Simulation summary

When the band of the symmetric C-H stretch of CH3 bonded to C (6 modes per cell) at the reacting site after the step O-H* + Hf(OiPr)4 → O-Hf(OiPr)3* + iPrOH on OH-terminated α-cristobalite SiO2(101) with 4.9 single Si-OH groups per nm² (simulation cell of 1.6 nm²) is calculated with GGA-PBEsol (remark: another conformer than in r2SCAN+rVV10; the product may have lower forms), the mean internuclear distance r of the bonds taking part in the stretch is 1.104 Å. We ran rev-vdW-DF2 on the band of the O-H stretch of OH bonded to Ga and In (one mode per cell) at the reacting site after the step O-HfCl3* + H2O → O-HfCl2(OH)* + HCl (earlier: HfCl4 binds at O-H and loses Cl as HCl) on OH-terminated amorphous InGaZnO4 (6.9 OH nm⁻²) (simulation cell of 1.2 nm²) (remark: one small patch, and a learned potential made the glass; other bonds also changed, which the equation doesn't show; the product may have lower forms) and found that its mean internuclear distance r of the bonds taking part in the stretch is 0.978 Å.